Calculated properties

1. Al2AsSb (space group C222), neutral point defect V(Al) (site 1 of 2), 24-atom cell, μi = μi(pure element): r2SCAN meta-GGA (remark: doubtful: it includes the strain energy of another functional's geometry) formation energy 3.4 eV